Computed values

gallium zinc oxide (amorphous, 2 Ga per 1 Zn), O atom (bonded to 2 Ga and 1 Zn; 3.89 Å from the defect) at an O vacancy (charge +2; the missing O was bonded to 2 Ga and 1 Zn; nearest metals Zn at 2.6 Å, Zn at 3.0 Å, Ga at 3.1 Å, Ga at 3.2 Å and Ga at 3.6 Å) by HSE06 on r2SCAN geometries (remark: such values missed their lab check; a learned potential made the glass) -> ¹⁷O C_Q 5.90 MHz
amorphous 1:1:2 indium-gallium-zinc oxide, O atom (bonded to 1 Ga and 2 Zn; 3.21 Å from the defect) at interstitial H (charge -1; as H on metal; nearest metals Ga at 1.6 Å, In at 2.2 Å, Zn at 2.6 Å, Zn at 2.7 Å and Ga at 3.6 Å) by LAK on r2SCAN geometries (remark: such values missed their lab check; a learned potential made the glass; usually not the lowest form at this charge; includes a lasting rearrangement of the glass) -> ¹⁷O C_Q 4.24 MHz
amorphous 2:3:1 indium-gallium-zinc oxide, O atom (bonded to 2 In and 1 Zn; 3.65 Å from the defect) at interstitial H (charge -1; as H on metal; nearest metals In at 1.9 Å, In at 2.0 Å, Ga at 2.7 Å, In at 3.1 Å and Zn at 3.2 Å) by LAK on r2SCAN geometries (remark: such values missed their lab check; a learned potential made the glass; usually not the lowest form at this charge; includes a lasting rearrangement of the glass) -> ¹⁷O C_Q 2.95 MHz
amorphous In-Zn oxide (In:Zn = 5:1), O atom (bonded to 3 In and 1 Zn at 2.15 to 2.20 Å), defect-free, quenched sample 4 by LAK on r2SCAN geometries (remark: such values missed their lab check; a learned potential made the glass) -> ¹⁷O C_Q 2.58 MHz
amorphous Ga-Zn oxide (Ga:Zn = 5:1), O atom (bonded to 2 Ga; to 3 Ga without the defect; 3.70 Å from the defect) at interstitial H (charge -1; as a hydroxyl; nearest metals Ga at 2.4 Å, Ga at 2.5 Å, Ga at 2.5 Å, Ga at 2.6 Å and Zn at 2.6 Å) by r2SCAN meta-GGA (remark: such values missed their lab check; a learned potential made the glass; metals trap two of the electrons; includes a lasting rearrangement of the glass) -> ¹⁷O C_Q -6.43 MHz, EFG asymmetry parameter η 0.27
amorphous 2:1:3 indium-gallium-zinc oxide, O atom (bonded to 3 In and 1 Ga at 1.92 to 2.31 Å), defect-free, melt-quenched sample 7 by LAK on r2SCAN geometries (remark: such values missed their lab check; a learned potential made the glass) -> ¹⁷O C_Q 2.29 MHz
gallium zinc oxide (amorphous, 1 Ga per 5 Zn), O atom (bonded to 2 Ga and 2 Zn; 2.67 Å from the defect) at an O vacancy holding one H (charge -1; as H on metal; the missing O was bonded to 1 Ga and 3 Zn; nearest metals Ga at 1.6 Å, Zn at 1.7 Å, Zn at 2.1 Å, Zn at 2.2 Å and Zn at 3.0 Å) by r2SCAN meta-GGA (remark: such values missed their lab check; a learned potential made the glass; it may ionize in a larger cell; metals trap two of the electrons, and in HSE06 such forms are almost never as stable as charge +1) -> ¹⁷O C_Q 3.59 MHz, EFG asymmetry parameter η 0.79
indium gallium oxide (amorphous, 1 In per 5 Ga), O atom (bonded to 1 In and 2 Ga at 1.91 to 2.13 Å), defect-free, melt-quenched sample 8 by LAK on r2SCAN geometries (remark: such values missed their lab check; a learned potential made the glass) -> ¹⁷O C_Q 6.40 MHz